zinc-blende-type BeO alloyed with Zn at a cation fraction of 16.7%, fully relaxed, single Be40Zn8O48 SQS by HSE06 on r²SCAN+rVV10 geometries (remark: this method missed its lab check) -> computed bandgap energy (counting any defect levels) 6.5 eV
ZrO2:Ge,Ti (3.12 and 3.12 cat%, respectively) in the monoclinic P21/c phase, fully relaxed, single Zr30GeTiO64 SQS by HSE06 on r²SCAN+rVV10 geometries (remark: not checked against measurements) -> computed bandgap energy (counting any defect levels) 4.7 eV
a parallel bilayer of CdCl2 on ZrSe2 in AbC BcA stacking, sites lettered from the bottom, anions in capitals, strained to a common lattice by optB86b-vdW (remark: not checked against measurements) -> computed bandgap energy 0.5 eV
cation-codoped polar orthorhombic HfO2 containing La (6.25% of cation sites) and W (3.12% of cation sites), fully relaxed, single Hf29La2WO64 SQS by DFT-HSE06 (remark: not checked against measurements) -> computed bandgap energy (counting any defect levels) 4.2 eV